Computed values

DFT (r2SCAN) run on Mg2PdIn [P63/mmc] finished: unsigned quadrupole coupling constant (QCC) of Pd = 20.7 MHz, highest ν_NQR(Pd) = 6.20 MHz, Vzz(In) = 23.6 ×10²¹ V/m², quadrupole asymmetry parameter for indium = 0.00, unsigned quadrupole coupling constant (QCC) of In = 440 MHz, highest ν_NQR(In) = 73.4 MHz